DFT results

## MoB (molybdenum monoboride) (space group Pnma, no. 62), H at an interstitial site
r2SCAN meta-GGA results
total magnetic moment of the cell with one extra H atom relative to the pristine cell: 0.00 μB

## Mg$_{2}$Li$_{4}$GeSi$_{3}$Te$_{4}$Se$_{8}$ (space group P1, no. 1)
r²SCANh results
formation energy per atom: -0.85 eV atom⁻¹

## Ti$_{2}$Sc$_{8}$KCsB$_{16}$O$_{4}$ (space group P2/m, no. 10)
r²SCAN+rVV10 results
total magnetic moment per atom: 0.00 μ_B/atom

## YRbGeO$_{4}$ (space group Pnma, no. 62), (100) surface
r²SCAN+rVV10 results
γ$_{surf}$: 0.36 J/m^2

## IrPS (space group P213)
r²SCAN+rVV10 results
total magnetic moment per atom: 0.00 μ_B/atom

## AuAg$_{2}$Ti (space group P4/nmm, no. 129), (001) surface
r2SCAN meta-GGA results
γ$_{surf}$: 1.06 J/m^2

## CuSi$_{2}$N$_{3}$ (space group Cmc2$_{1}$, no. 36)
r2SCAN meta-GGA results
shear modulus G: 103 GPa
Young modulus: 247 GPa

## Ba4Ti7TaAs8O4 (space group Pmmm)
r2SCAN meta-GGA results
volume: 20.3 Å³/atom

## Ti$_{4}$Rb$_{5}$O$_{6}$F$_{9}$ (space group P6$_{3}$/mmc, no. 194)
HSE06 hybrid DFT results
total magnetic moment per atom: 0.00 μ_B/atom

## Re3Ir4 (space group P63/m)
r2SCAN meta-GGA results
formation energy per atom: -0.24 eV atom⁻¹

## TiRh$_{2}$Zn$_{3}$O$_{8}$ (space group C2/m, no. 12)
r2SCAN meta-GGA results
formation energy per atom: -1.75 eV atom⁻¹

## GdIn17SiSe8S9 (space group R3m)
r²SCAN+rVV10 results
mass per unit volume: 4.53 g/cm3
ΔE vs. competing phases: 206 meV/atom
energy of cohesion: 3.42 eV atom⁻¹

## Ti$_{2}$ScSi$_{6}$ (space group Cmcm, no. 63)
r2SCAN meta-GGA results
mass per unit volume: 3.81 g/cm3
ΔE vs. competing phases: 26 meV/atom
energy of cohesion: 5.13 eV atom⁻¹
DOS at E$_{F}$: 0.29 per eV per atom

## Zn$_{2}$Ag$_{2}$Li$_{2}$GeSiO$_{8}$ (space group P2$_{1}$, no. 4)
the study of doping limits (r²SCAN, against HSE06's band edges) results
n-type doping limit below the conduction band minimum: 1.04 eV
p-type doping limit relative to the valence band maximum: 0.77 eV
minimum of the electron and hole doping limits: 0.77 eV

## Zn$_{15}$Ni$_{13}$Co$_{2}$O$_{32}$H$_{2}$ (space group Cm, no. 8)
r²SCAN+U results
volume: 9.4 Å³/atom

## Mg3Be4Te7 (space group C2)
r2SCAN meta-GGA results
volume: 27.0 Å³/atom

## Ni$_{2}$Zr$_{3}$Si$_{3}$ (space group Cmcm, no. 63), (001) surface, no spin
r2SCAN meta-GGA results
γ$_{surf}$: 2.08 J/m^2

## Pt$_{3}$W (space group I4/mmm, no. 139)
r2SCAN meta-GGA results
shear modulus G: 122 GPa
Young modulus: 324 GPa

## Ba$_{2}$Sr$_{3}$O$_{9}$ (space group I4/mmm, no. 139)
HSE06 hybrid DFT results
calculated minimum direct band gap: 3.42 eV
calculated band-gap energy (incl. SOC): 3.39 eV

## Ir$_{2}$KB$_{2}$ (space group I4/mmm, no. 139), (001) surface
r²SCAN+rVV10 results
γ$_{surf}$: 0.59 J/m^2

## Ru2RhGe3 (space group P212121)
r2SCAN meta-GGA results
shear modulus G: 67 GPa
Young modulus: 177 GPa

## CaMg3CdTe5 (space group P21)
r²SCAN+rVV10 results
total magnetic moment per atom: 0.00 μ_B/atom

## Al$_{12}$W (space group Im-3, no. 204)
r2SCAN meta-GGA results
mass per unit volume: 3.93 g/cm3
ΔE vs. competing phases: 17 meV/atom
energy of cohesion: 3.99 eV atom⁻¹
DOS at E$_{F}$: 0.27 per eV per atom
experimental value: density 3.88 g/cm³ (cubic)

## Pt2Ti9N8 (space group I4/mmm)
r2SCAN meta-GGA results
remark: the magnetic order is undecided
total magnetic moment per atom: 0.04 μ_B/atom

## Pd$_{7}$Mn$_{2}$I (space group I4/mmm, no. 139), (001) surface
r2SCAN meta-GGA results
γ$_{surf}$: 0.06 J/m^2

## Gd2MoO6 (space group C2/c)
r²SCAN+rVV10 results
remark: the magnetic order is undecided
total magnetic moment per atom: 0.00 μ_B/atom

## AgCu$_{5}$Ba$_{4}$ (space group R3m, no. 160)
r2SCAN meta-GGA results
bulk modulus: 27 GPa

## Ge5Te2S8 (space group I-4)
r2SCAN meta-GGA results
bulk modulus: 22 GPa

## layered lithium chromium oxide, (0001) surface
r2SCAN meta-GGA results
remark: may be polar
γ$_{surf}$: 2.59 J/m^2

## TaIn$_{4}$F$_{9}$ (space group P-43m, no. 215)
r²SCAN+rVV10 results
total magnetic moment per atom: 0.00 μ_B/atom

## clathrate-I Au$_{3}$Ba$_{4}$Ge$_{20}$
r²SCAN+rVV10 results
total magnetic moment per atom: 0.00 μ_B/atom

## TiO(NO$_{3}$)$_{2}$ (titanyl nitrate) (space group Fdd2, no. 43)
r²SCAN+U+rVV10 results
formation energy per atom: -1.12 eV atom⁻¹